Compound; Space group; System; Theory; Remark; Result
MgZn2SeTe2; Imm2; -; PBEsol; -; atomic volume 27.5 Å³/atom
B5N4P; I-4; -; PBEsol; -; "stiffness matrix element C13 154.2 GPa; stiffness matrix element C33 624.7 GPa; stiffness matrix element C44 341.3 GPa; Poisson's ratio (Voigt–Reuss–Hill average) 0.140; Vickers hardness HV from an empirical formula 44.24 GPa; aggregate compressional wave velocity VP 14.40 km s⁻¹"
B5N3PAs; Imm2; at 6 GPa; evGW0@r2SCAN; -; calculated Eg (direct) 1.287 eV
VB2; R-3m; +0.8% [0001] uniaxial strain; PBEsol+DMFT; -; "largest paramagnetic-state d-shell local moment at long times 0.120 Bohr magnetons; max. d-shell μ_inst 1.768 Bohr magnetons; mass enhancement m*/m 1.183"
Ag6AsPS8; Pm; -1.6% [100] uniaxial strain; HSE06; -; atomic volume 22.4 Å³/atom
SrBiO3; R3; -; r2SCAN; -; static relative permittivity 18.6
NaLaVO4; P4/nmm; -1.5% [001] uniaxial strain; r2SCAN; not the ground state; calculated electronic band gap 0.28 eV
Mn3AgN; P-4m2; -; PBEsol+SOC; -; net magnetic moment μ 0.00 μ_B/atom
NbW2Si6; C222; -; PET-MAD-S 1.6 (machine-learned potential); without LO-TO splitting; top zone-centre optical mode 426 1/cm
LaIrSiN; P4/nmm; -; r2SCAN; -; atomic volume 16.6 Å³/atom
Y3In; P4/mmm; -; MS2; -; "D(E) averaged from about 0.2 eV below to about 0.2 eV above EF 1.115 states/eV per atom; avg. Fermi velocity vF 2.300 10⁵ m/s"
InBN2; P-4m2; +1.5% [001] uniaxial strain; r2SCAN; -; atomic volume 10.1 Å³/atom
Ca3NiAl3Si2; P-62m; -; PBEsol; without LO-TO splitting; top zone-centre optical mode 323 1/cm
K4ZnSb2; R-3m; -2% equibiaxial strain in (10-10); r2SCAN+D4; -; "energy difference ΔE with respect to the unstrained lattice 3.568 meV/atom; mean biaxial stress (tension positive) -0.679 GPa"
NiPt3Al8; Pm-3m; -; HISS; -; calculated electronic band gap 0.00 eV
Na2LiN9; C2/m; -; r2SCAN+D3(BJ); -; atomic volume 12.6 Å³/atom